{"compound": "Co2PaOsO8", "space_group": "Cmmm", "method": "r2SCAN+U", "CBM effective mass [m_0]": 1.80}